Crystal  System  Functional  Remark  Stable charge across the gap of amorphous InGaZnO4 [e]
V_O with added F near the a-SiO2/a-InGaZnO4 interface (model 2)  5.7 angstroms inside the SiO2 (amorphous) from interface 2  HSE  one site in one model; shallow levels aren't counted  1
near-interface O vacancy with both H and F added, for a-Al2O3 on a-InGaZnO4  6.4 angstroms inside the InGaZnO4 (amorphous) from interface 1  r²SCAN  one site in one model; shallow levels aren't counted  2
oxygen vacancy near the a-HfO2/a-InGaZnO4 interface  0.7 Å from interface 2 in a-HfO2, coordinated by 2 Hf and 1 Zn  HISS  one site in one model; shallow levels aren't counted; a lower structure may be missing  2